Simulation summary

Formula; Space group; System; experiment; Method; Remark; Result
half-Heusler MgLiAs; -; -; -; HSEsol; -; magnetic moment 0.0 μB/atom
CoSrGe2O6; C2/c; -; -; PBEsol+DMFT at 600 K; -; "magnetic ions' share of the states at the poorer edge of the gap by DMFT, taken as 0 if there is no gap or a wide band sets it 6 %; mean lasting moment of the Co atoms by DMFT 2.9 μB"
Rb2AgFeCl6; R-3m; -; -; r2SCAN+rVV10; -; magnetic moment 0.0 μB/atom
titanium niobium molybdenum nitride (TiNb2MoN4); R-3m; -; -; GGA-PBE; -; "density 7.73 g/cm³; energy above competing phases 32 meV/atom; cohesive energy 6.90 eV/atom; states at Fermi level 0.44 per eV per atom"
cesium tin iodide (Cs2SnI4); Cmce; -; -; HSE; -; computed least direct gap 1.33 eV
potassium nickel oxide (KNiO2); C2/m; gap: own, wavelength: 589, thickness: 500; -; r2SCAN+U with independent particles and r2SCAN+U's gap, where absorption reaches 1 per μm; by direct transitions alone, 0.19 eV above the indirect gap; photon energy at which absorption reaches 1 per μm 1.18 eV
cesium cobalt iron oxide (Cs3CoFeO5); C222_1; -; -; r2SCAN+U; -; magnetic moment 0.0 μB/atom
sodium lutetium osmium hydride (NaLuOsH6); F-43m; -; -; r²SCAN; -; "density 7.88 g/cm³; energy above competing phases -106 meV/atom; cohesive energy 3.62 eV/atom"
Na4IrO4; I4/m; -; -; r2SCAN+rVV10; -; "largest atomic moment 1.16 μB; magnetisation 0.00 T; lead of parallel spins over the best other order -10 meV per magnetic atom"
Lu3SeSF5; R3m; -; -; r2SCAN+rVV10; -; "density 7.22 g/cm³; energy above competing phases 59 meV/atom; cohesive energy 6.05 eV/atom"
BaSiSe3; C2/m; -; -; HSE; -; computed band gap 3.0 eV
Pd-Pt-Cd-Tl compound Pd6PtCd2Tl; Cmmm; no spin; -; r²SCAN; -; "density 12.79 g/cm³; cohesive energy 3.72 eV/atom; states at Fermi level 0.74 per eV per atom"
ThCN; C2/c; -; -; r²SCAN; -; bulk modulus 101 GPa
NdZn2Ga2; I4/mmm; -; -; r²SCAN; -; formation energy -0.6 eV/atom
thorium silicide (Th3Si5); P-62m; -; -; GGA-PBE; -; magnetic moment 0.0 μB/atom
rubidium niobium sulfide (RbNb3S6); P-62m; -; -; r2SCAN+rVV10; -; "density 3.77 g/cm³; cohesive energy 5.36 eV/atom; states at Fermi level 0.53 per eV per atom"
Ta2NbCl7; C2/m; -; -; r2SCAN+rVV10; -; computed least direct gap 1.13 eV
sodium manganese tin sulfide (Na3Mn2Sn2S8); P2; -; -; GGA-PBE; -; computed band gap 0.5 eV
GaTeCl; Pnnm; -; GaTeCl (phase not stated): density = 4.17 g/cm³; GGA-PBE; -; "density 3.89 g/cm³; energy above competing phases -41 meV/atom; cohesive energy 2.90 eV/atom"
titanium beryllium telluride (Ti5BeTe2); I4/mcm; -; -; r²SCAN; -; magnetic moment 0.0 μB/atom
cobalt chromium bromide (Co2CrBr6); Pnnm; -; -; r2SCAN+U; -; "density 4.66 g/cm³; energy above competing phases 63 meV/atom"
Ta2NiEuBa2O9; P-3m1; -; -; r2SCAN+U; -; computed band gap 0.5 eV
ClF5; I4; -; -; r²SCAN; -; formation energy -0.7 eV/atom
gallium thorium tantalum oxide (GaThTaO6); Cm; -; -; HSE; -; computed band gap 5.5 eV